First-principles data

L12 Mn$_3$Ir (space group Pm-3m, No. 221) / r²SCAN / largest atomic moment: 3.75 μB / magnetisation: 0.78 T / size of the spin polarisation at Fermi level: 36 % / lead of parallel spins over the best other order: -396 meV per magnetic atom [expt.: ordered moment = 2.6 μB (L12 (AuCu3 type), for Mn)]
Pt$_2$GaGeSe$_8$ (space group C2/m, No. 12) / r2SCAN+D4 (remark: the magnetic order is undecided) / largest atomic moment: 0.26 μB / magnetisation: 0.03 T / size of the spin polarisation at Fermi level: 52 % / lead of parallel spins over the best other order: -1 meV per magnetic atom